DFT results

According to HSE06 hybrid DFT, WTi5N3 (P3m1) (on the lattice of WMo5N3) has a density of states within about 0.2 eV of the Fermi energy of 0.570 states/eV per atom. As measured, NiSi (Pnma) has a Young's modulus of 132 GPa (average in polycrystalline thin film). At the r2SCAN meta-GGA level, B20 nickel monosilicide (P213, cubic) shows a density of states within about 0.2 eV of the Fermi energy of 0.312 states/eV per atom, a Hill-averaged shear modulus G_H of 50.86 GPa, an E_VRH of 140.8 GPa, an elastic stiffness c11 of 241.8 GPa, an elastic stiffness c12 of 182.8 GPa and an elastic stiffness c44 of 73.21 GPa. At the MGGAC level, HfNbC2 (R-3m) (+2% biaxial strain in the (11-20) plane) (remark: doubtful: the average over energy may be far from the value at the Fermi level itself, and can even change the other way) shows a density of states within about 0.2 eV of the Fermi energy of 0.312 states/eV per atom. At the r2SCAN+SOC level, SrCuO2 (Cmcm, orthorhombic) (under 7.5 GPa) shows a density of states within about 0.2 eV of the Fermi energy of 0.164 states/eV per atom. At the SCAN level, TiRhPtAl (I-4m2, tetragonal) (constrained to the TiCoPtAl lattice) (remark: doubtful: the average over energy may be far from the value at the Fermi level itself, and can even change the other way) shows a density of states within about 0.2 eV of the Fermi energy of 0.261 states/eV per atom. At the DFT-LDA level, TiAl3-type TaPd3 shows a density of states within about 0.2 eV of the Fermi energy of 0.367 states/eV per atom and a mean carrier speed at the Fermi energy of 5.214 10⁵ m/s. At the HSE06 hybrid DFT level, Hf2PdAu (Fm-3m, cubic) shows a density of states within about 0.2 eV of the Fermi energy of 0.841 states/eV per atom, a mean carrier speed at the Fermi energy of 5.090 10⁵ m/s, a Hill-averaged shear modulus G_H of 22.71 GPa, an E_VRH of 64.96 GPa, an elastic stiffness c11 of 167.2 GPa and an elastic stiffness c12 of 148.7 GPa. At the DFT (PBEsol) level, TaCoRh (C2/m) shows a density of states within about 0.2 eV of the Fermi energy of 0.754 states/eV per atom, a Hill-averaged shear modulus G_H of 99.93 GPa, an E_VRH of 266.6 GPa, a ν_VRH of 0.334, a longitudinal sound velocity v_l (polycrystalline) of 5.357 km/s and a transverse sound velocity v_t of the polycrystalline aggregate of 2.675 km/s.